DFT results

Neutral antisite Si on the Ge sublattice in Si$_{4}$GeC$_{3}$ (P$\bar{4}$3m, cubic) (supercell size: 32 atoms) was studied in DFT-PBE (remark: doubtful), where its electronic density of states near the Fermi level (within about 0.4 eV) equals 0.102 states/eV per atom.
Within DFT-r2SCAN, a N substitutional on O (site 2 of 4) in BaSrRu$_{2}$O$_{6}$ (Amm2, orthorhombic) (1 of 18 replaced) is found to have an electronic density of states near the Fermi level (within about 0.4 eV) of 0.240 states/eV per atom, a spin polarisation in the vicinity of the Fermi level of -58.12 % and a largest on-site spin moment of 1.210 Bohr magnetons.
A Sb substitutional on Si (next to 4 Ge) in Ge$_{3}$Si$_{2}$C (P3m1, trigonal) (1 of 8 replaced) was studied in rSCAN, where its electronic density of states near the Fermi level (within about 0.4 eV) equals 0.127 states/eV per atom.
Within WC, a Ti substitutional on Sc in ScZnSi (P$\bar{6}$m2, hexagonal) (25% Ti substitution) is found to have an electronic density of states near the Fermi level (within about 0.4 eV) of 0.435 states/eV per atom.
Within AM05, neutral antisite Hf on the Be sublattice (site 6 of 10) in Be$_{24}$HfMn (C2/m, monoclinic) (supercell size: 26 atoms) is found to have an electronic density of states near the Fermi level (within about 0.4 eV) of 0.217 states/eV per atom, a spin polarisation in the vicinity of the Fermi level of 0.27 %, a total spin moment per cell of 1.494 Bohr magnetons and a largest on-site spin moment of 1.612 Bohr magnetons.
A neutral Ni monovacancy (6-fold site) in CaCu5-type LaNi$_{5}$ (P6/mmm, hexagonal) (supercell size: 36 atoms) was studied in DFT-r2SCAN, where its electronic density of states near the Fermi level (within about 0.4 eV) equals 0.855 states/eV per atom, its spin polarisation in the vicinity of the Fermi level equals -53.67 %, its total spin moment per cell equals 10.25 Bohr magnetons and its largest on-site spin moment equals 0.495 Bohr magnetons.
Within DFT-PBE, a neutral Ge monovacancy (next to 4 Ge) in SnGe$_{7}$ (P$\bar{4}$3m, cubic) (supercell size: 32 atoms) is found to have an electronic density of states near the Fermi level (within about 0.4 eV) of 0.236 states/eV per atom.
Within DFT-PBEsol, a neutral B monovacancy (site 8 of 8) in W$_{3}$MoB$_{8}$ (P3m1, trigonal) (supercell size: 48 atoms) is found to have an electronic density of states near the Fermi level (within about 0.4 eV) of 0.281 states/eV per atom.
Within PBE+D3(BJ), Al$_{2}$PAs (R$\bar{3}$m, rhombohedral) is found to have an electronic density of states near the Fermi level (within about 0.4 eV) of 0.323 states/eV per atom.
Within DFT-PBEsol, LaRu$_{3}$Si$_{2}$ (P6/mmm, hexagonal) is found to have an electronic density of states near the Fermi level (within about 0.4 eV) of 0.907 states/eV per atom.
Ta$_{4}$Nb$_{2}$CN$_{5}$ (Pm, monoclinic) was studied in DFT-PBE, where its electronic density of states near the Fermi level (within about 0.4 eV) equals 0.138 states/eV per atom.
Within SCAN, Sr2WCrO6 (P4/mmm) is found to have an electronic density of states near the Fermi level (within about 0.4 eV) of 0.149 states/eV per atom, a spin polarisation in the vicinity of the Fermi level of -58.65 % and a largest on-site spin moment of 2.662 Bohr magnetons.
Within GFN1-xTB (tight binding), Ge3C (P-3m1) is found to have an electronic density of states near the Fermi level (within about 0.4 eV) of 0.107 states/eV per atom.
Within BLYP, neutral antisite Mo on the W sublattice in NbWMoSi$_{6}$ (I4mm, tetragonal) (supercell size: 36 atoms) is found to have an electronic density of states near the Fermi level (within about 0.4 eV) of 0.227 states/eV per atom.
Neutral antisite Li on the Sn sublattice (next to 13 Li and 1 Sn) in Li$_{7}$Sn$_{2}$ (Cmmm, orthorhombic) (supercell size: 36 atoms) was studied in DFT-PBEsol, where its electronic density of states near the Fermi level (within about 0.4 eV) equals 0.219 states/eV per atom.
Within DFT-r2SCAN, Hf substituting for Zr in ZrTi2N3 (P-3m1) (1 in 4) is found to have an electronic density of states near the Fermi level (within about 0.4 eV) of 0.371 states/eV per atom.